Computed values

* the reaction CHCHCCHCHC* → CHCHCCHCH* + C* on Rh(100): rev-vdW-DF2 (remark: this method missed its lab check) forward barrier E_a,fwd, referenced to the adsorbed reactant 0.72 eV
* InGaZnO4 (amorphous), reaction Zn-O + CH3OH → Zn-OCH3 + H-O of one molecule with one Zn-O bond, at one 1.99 Å bond picked as typical, with the attacked Zn bonded to 5 O, and the leaving O to 3 Zn and 1 Ga at angles of 101°, 105° and 132° to the bond: r2SCAN on r2SCAN+rVV10 geometries (remark: barely checked against measurements; a learned potential made the glass; other bonds change too; probably about 0.2 eV too low, to judge by coupled cluster on molecules; the search is unsure in glasses with a metal; a higher saddle may lie on the way) transition state energy E_TS (referenced to the free gas and pristine glass) 4.20 eV, energy barrier relative to the most stable pre-reaction complex at the bond 0.32 eV
* clean Si(001)-2×1, calculated in a cell of four dimers, neutral C atom on Si's site, 1.18 nm² cell: r2SCAN+rVV10 Hirshfeld charge of the C atom (in the second atomic layer) -0.27 e
* vacuum-separated ZrO2 (001) slab containing 6 cation planes and constructed from the non-centrosymmetric orthorhombic structure (space group Pca2_1), polar axis c, 1×2 cell, with 1 × (O²⁻ added on the positive face and O²⁻ taken off on the negative face) per 53 Å² cell: one-shot HSE06 on r2SCAN+rVV10 orbitals and geometries (remark: not checked against measurements; it may have no barrier to the lower form; only metastable) surface energy per unit area (mean of both faces) 1.7 J m-2, energy with respect to the bulk monoclinic (P21/c) phase 537.1 meV per cation
* amorphous SiO2 with 4.1 OH per nm², band of the Hf-N stretch of N bonded to two C and Hf (mixed with the rock of CH3 bonded to C; the higher in wavenumber of 2 such; one mode per cell) at the reacting site before the step O-H* + (O)2Hf(NEtMe)2* → (O)3Hf(NEtMe)* + HNEtMe (earlier: Hf(NEtMe)4 binds at O-H and loses NEtMe as HNEtMe, then the grafted group loses NEtMe as HNEtMe to another O-H), 1.5 nm² cell: DFT-PBEsol (remark: not checked against measurements; one small patch, and a learned potential made the glass) IR band intensity per simulation cell (electric field along the surface normal) 0.3 km/mol
* amorphous gallium zinc oxide with an atomic Ga:Zn ratio of 1:1, O atom (bonded to 1 Ga and 2 Zn at 1.80 to 1.94 Å), defect-free, quenched sample 3: HSE06 on r2SCAN geometries (remark: such values missed their lab check; a learned potential made the glass) ¹⁷O C_Q 5.43 MHz
* Ge–Si scission in SiGe by F⁻(aq) with NH4⁺(aq) (cluster model: Ge(OH)3-SiH3), 3 further explicit waters, etchant at 1 mol/L, its parts already together, associative path: LC-ωPBE-D3(BJ)/SMD//B3LYP-D4 (remark: this method missed its lab check; the change with temperature is unreliable; ωB97M-V's barriers for Ge and SiGe are far above those from measured etch rates) log₁₀(k_TST/s⁻¹) per bond (80 °C, [preassociated etchant] = 1 M) -13.0
* Co(CO)4_ad on the CoAl(110) facet terminated by both Al and Co in the presence of 14.3 preadsorbed aluminum atoms per nm², 0.91 nm² cell: RPBE//rev-vdW-DF2 (remark: the same calculation in rev-vdW-DF2 missed its lab check on clean surfaces; an adsorbed state may be short-lived; it may split as it lands; the clean surface was searched harder than the layer) change in adsorption energy relative to the clean surface (positive = weaker binding) 0.57 eV
* a-HfO2 on monolayer WSe2, Se vacancy with added 2 H (charge -1; spin moment 1 μB; 2.0 Å into the monolayer WSe2 from the interface; nearest its centre are H at 0.9 Å, H at 0.9 Å and W at 2.3 Å) in a stack: PBEsol on HSE06+D3(BJ) geometries (remark: atoms' shifts narrowly missed their lab check; one small model of the interface) change in initial-state Hf 4f binding energy caused by the defect at one atom 3.9 Å from its centre -0.04 eV, change in O 1s binding energy on introducing the defect (initial-state model, single atom, lower in value of 2 kinds of site 4.0 Å from the defect centre) -0.02 eV, defect-induced O 1s XPS binding energy shift in the initial-state approximation for the one atom of the higher-valued of 2 types located 4.0 Å from the center of the defect 0.05 eV, defect-induced initial-state W 4f binding-energy shift averaged over 3 atoms 4.0 Å from the defect center -0.29 eV, defect-induced Se 3d core-level binding energy shift (initial-state approximation, mean of 2 atoms at 4.5 Å from the defect centre, lower-valued of 2 groups there) -0.33 eV, defect-induced Se 3d XPS binding energy shift in the initial-state approximation for the one atom of the higher-valued of 2 types located 4.5 Å from the center of the defect -0.29 eV
* gaseous Hf(C6H10NO2)2(OtBu)2 (C6H10NO2 has SMILES CC([O-])=CC(=O)N(C)C), from the crystal with space group C2/c, 2 formula units per primitive cell, hypothetical packing copied from the Ti analogue: rev-vdW-DF2 lowest normal-mode frequency (harmonic) 11 cm-1
* Tl-doped Si3Ge (P-4m2, 1.04% of Si sites substituted, 3.8×10²⁰ cm⁻³), ordered alloy, periodic array of neutral dopants, site beside 2 Si and 2 Ge, at the undoped r2SCAN lattice, site symmetry mm2, no spin-orbit coupling: DFT-r2SCAN (remark: the same calculation in HSE06 missed its lab check; another form is close in energy, and other methods may prefer it) calculated change in E_g with doping (host-like valence edge to host-like conduction edge) -0.137 eV
* TaB2 (P6/mmm, #191), O_i center, most stable site, O next to 2 B, O taken from H2O with release of H2: DFT-r2SCAN (remark: not checked against measurements; the real crystal is probably full of vacancies, unlike this ideal one) dissolution energy neglecting zero-point vibrations 3.98 eV, E_sol (with ZPE) 3.81 eV
* a Si dangling bond (backed by two Si and one O) near the interface of SiO2 on Si0.75Ge0.25(001) strained to Si, 0.7 Å into the Si0.75Ge0.25 from interface 2, total charge 0, reaction: Si-F → bare Si + F in a nearby bond: DFT-HSE06 (remark: one path at one site in one model; a lower spin state wasn't relaxed; not checked against measurements) activation barrier in the forward direction 2.92 eV, reverse activation energy 0.82 eV
* diffusion of the Ni self-interstitial along the coincidence interface of Si-terminated NiSi2(111) with N-terminated TiN(111), matched at 7:12 surface cells, rotated by 10.9°, TiN strained by -2.8% and -2.8%: DFT-r2SCAN (remark: this method missed its lab check; an idealized interface; a path might leave an antisite behind) minimum migration barrier over directions, relative to the bulk value -0.40 eV, migration barrier in the easiest direction minus the bulk's, plus the segregation energy -1.95 eV
* amorphous In-Ga-Zn oxide (In:Ga:Zn = 2:3:1), Ga atom (bonded to 4 O; 2.80 Å from the defect) at interstitial H (charge -1; as H on metal; nearest metals Ga at 1.7 Å, In at 2.2 Å, Ga at 2.8 Å, Zn at 2.9 Å and In at 3.0 Å): LAK on r2SCAN geometries (remark: such values missed their lab check; a learned potential made the glass; usually not the lowest form at this charge; includes a lasting rearrangement of the glass) nuclear quadrupole coupling constant C_Q of ⁷¹Ga 13.0 MHz
* amorphous InGaZnO_x (In/Ga/Zn molar ratio 1/3/2), O atom (neighbours Ga at 1.81 Å (which has 4 O), Zn at 1.89 Å (4 O), In at 2.17 Å (5 O)), defect-free, quenched sample 7, 1 eV broadening, energy scale calibrated to ZnO's measured peak: r2SCAN with a full core hole (remark: such values missed their lab check; a learned potential made the glass) onset energy of the oxygen K-edge NEXAFS spectrum at the 0.25 Mb level 531.79 eV, centre of gravity of the oxygen K-edge X-ray absorption spectrum over 528–548 eV 538.45 eV, position of the 1st of 2 absorption peaks at the O K edge 533.3 eV, energy position of oxygen K-edge XANES peak 2 of 2 537.4 eV
* gaseous SbH2(SH), name: dihydrido(sulfanyl)antimony: binary-encounter-Bethe (BEB) theory on Hartree-Fock orbitals with an ωB97M-V threshold (remark: not checked against measurements) total electron-impact ionization cross section at 10 eV 0.151 Å², total electron-impact ionization cross section at 12 eV 1.01 Å²
* gas-phase ligand exchange Co(Me-amd)2 + Al(CH3)3 → Co(Me-amd)(CH3) + Al(Me-amd)(CH3)2, Me-amd: N,N'-dimethylacetamidinate: transition-state theory with Eckart tunneling on PBE0-D3(BJ)//ωB97X-D3(BJ) (remark: not checked against measurements; in ωB97M-V at 300 °C it's limited by collisions, so only an upper bound; overstated, as the saddle lies below the reactants) log₁₀ of the second-order rate constant (cm³ molecule⁻¹ s⁻¹) in the infinite-pressure limit at 100 °C -9.5, log₁₀ of the second-order rate constant (cm³ molecule⁻¹ s⁻¹) in the infinite-pressure limit at 200 °C -9.5, log₁₀ of the second-order rate constant (cm³ molecule⁻¹ s⁻¹) in the infinite-pressure limit at 300 °C -9.6, log₁₀ of the second-order rate constant (cm³ molecule⁻¹ s⁻¹) in the infinite-pressure limit at 400 °C -10.2
* TaC (Fm-3m, #225), free-standing (110) slab, 1.74 nm thick,, 11 atomic layers: DFT-r2SCAN (remark: this method missed its lab check on elements' work functions) work function 3.98 eV
* AlN (wurtzite), Zn content 16.7% and Hf content 16.7% of cation sites, (0001) film at +2% biaxial strain, one quasi-random Al32Zn8Hf8N48 cell, lowest unconstrained path found for polarization reversal in 48 formula units: r2SCAN+rVV10 (remark: not checked against measurements) polarization switching barrier 65.1 meV per formula unit
* hexagonal MoS2 (2H, P63/mmc) with 6.25% Cl occupancy of the S site (2.3×10²¹ Cl atoms/cm³), bulk layered crystal, periodic array of neutral dopants, at the undoped r2SCAN+rVV10 lattice, site symmetry 3m, no spin-orbit coupling: TASK on r2SCAN+rVV10 geometries (remark: not checked against measurements; another form is close in energy, and other methods may prefer it; its carriers are neither clearly free nor bound; the conduction band edge is ill-defined) energy shift upon doping of the lowest majority-spin level of the split conduction band minimum -0.667 eV, fraction of the majority-spin conduction-band-edge spectral weight in the lowest of its split levels 13 %, change in energy on doping of the second-lowest component of the split majority-spin conduction band edge -0.232 eV, w_2 of the split conduction band minimum (majority spin) 31 %, energy shift with doping of the third-lowest level split from the conduction band edge (majority spin) -0.105 eV, majority-spin spectral weight of the third-lowest level of the split bottom of the conduction band 25 %
* wurtzite AlN with Be on 8.33% of the cation sites and Sn on 8.33% of the cation sites, stress-free, one quasi-random Al40Be4Sn4N48 cell, uniform polarization reversal through the layered hexagonal structure: DFT (LDA) (remark: not checked against measurements) polarization switching barrier 226.4 meV per formula unit, energy difference between the reversed and initial states at fixed dopant positions 1.5 meV per formula unit, spontaneous polarisation along c, taken as half the switched charge 134.7 μC/cm²
* H interstitial defect in amorphous In2O3, 180-atom sample no. 7, Fermi level at the conduction band minimum, against ½H2: HSE06 (relaxed in HSE06) (remark: a learned potential made the glass; the activation energy is too high, to judge by measurements) E_form,min + E_mig (long-range), charge +1 -0.28 eV
* amorphous indium zinc oxide with an atomic In:Zn ratio of 1:5, O atom (of a hydroxyl; neighbours Zn at 2.01 Å (which has 4 O), Zn at 2.10 Å (4 O), In at 2.15 Å (5 O); H at 0.997 Å; 1.0 Å from the defect) at interstitial H (charge +1; as a hydroxyl; nearest metals Zn at 2.4 Å, Zn at 2.4 Å, Zn at 2.5 Å, Zn at 2.6 Å and Zn at 2.7 Å): r2SCAN with a full core hole (remark: such values missed their lab check; a learned potential made the glass; includes a lasting rearrangement of the glass) O K-edge NEXAFS onset shift referenced to the same atom without the defect 1.96 eV, centre-of-gravity shift of the O K-edge absorption spectrum with respect to the same atom in the defect-free cell 1.35 eV
* monoclinic HfO2 (P21/c), Ca on Hf's site next to Ti on Hf's site, charge -1, spin 1/2, about C1 symmetry, nucleus: O with 3 Hf at 2.05 to 2.13 Å, 2.73 Å from the atom with the most spin: DFT-HSE06 (remark: this charge is never the stable one; the sign means little, as η is near 1) ¹⁷O C_Q 0.72 MHz, EFG asymmetry parameter η 0.91
* ordered Ga0.25Al0.75P (P-43m, #215), Ge_P center, an ordered alloy: DD-RSH-CAM (remark: this method missed its lab check) most positive thermodynamically stable charge state 1 e, lowest thermodynamically stable charge state -1 e
* amorphous Ga-Zn oxide (Ga:Zn = 1:2), Zn atom (neighbours O at 1.92, 1.92 and 2.05 Å; H at 1.63 Å; nearest metal Zn at 2.60 Å; 1.63 Å from the defect) at an O vacancy with one H 3.9 Å away (charge -1; as H on metal; the missing O was bonded to 4 Zn; the metals nearest to the vacant site are Zn at 1.6 Å, Zn at 1.8 Å, Zn at 1.9 Å, Zn at 2.1 Å and Zn at 2.9 Å): LAK on r2SCAN geometries (remark: such values missed their lab check; a learned potential made the glass; it may ionize in a larger cell; metals trap two of the electrons, and in HSE06 such forms are almost never as stable as charge +1) ⁶⁷Zn NMR quadrupolar coupling parameter C_Q 32.4 MHz, EFG asymmetry parameter η 0.38
* [Mn(NH3)5(H2O)]³⁺/[Mn(NH3)5(H2O)]²⁺ redox couple in water: PBE0-D3(BJ)/SMD//B3LYP-D4 with 12 explicit outer waters (remark: the method's mean absolute error on like measurements is 0.19 V) standard reduction potential vs. SHE 0.85 V
* monoanion [Cd(C6H4O2)(OH)(H2O)2]⁻ in water solution, square pyramidal, singlet, ligand bound by 2 phenolic O; ligand, in any protonation state: catecholate: ωB97M-V/SMD//B3LYP-D4 with 12 explicit outer waters total intrinsic atomic orbital (IAO) charge on the outer waters -0.45 e
* bare Ta(110), F atom (in F3Si; bonded to Si) of reacted SiF4 (split into F3Si (on Ta) and F (on Ta)), coverage 0.81 per nm²: r2SCAN ΔSCF on r2SCAN+rVV10 geometries (remark: not checked against measurements; other products may be lower) ΔBE(F 1s) vs. F bonded to Si in SiF4(g) (adsorbate-free surface work function Φ added) -3.76 eV, F 1s BE shift, initial-state part (adsorbate-free surface WF added, reference: F bonded to Si in gas-phase SiF4) -0.80 eV, F 1s BE shift due to final-state effects, referenced to F bound to Si in SiF4 vapor (WF of the adsorbate-free surface added to the BE) -2.96 eV
* an O vacancy with added H near the interface of monoclinic HfO2(001) on amorphous SiO2, 2.5 Å into the monoclinic HfO2 from interface 1: DFT-r2SCAN (remark: one site in one model; a nearby site is lower; a lower state of another sort isn't counted; includes a wider rearrangement of the stack; the same calculation in HSE06 missed its lab check) defect level (+1/-1) measured from the valence band edge of monoclinic HfO2 3.79 eV
* Y/H co-substituted polar orthorhombic HfO2, Y at 6.25% of the cation sublattice and H at 3.12% of the anion sublattice, stress-free, one quasi-random Hf30Y2O62H2 cell, uniform polarization reversal through the tetragonal structure: DFT-r2SCAN (remark: the same calculation in r2SCAN+rVV10 missed its lab check; real films switch at far lower fields) E_c (intrinsic, max. path slope, forward) 16.2 MV/cm, ideal coercive field from the steepest point of the switching energy profile, backward 14.6 MV/cm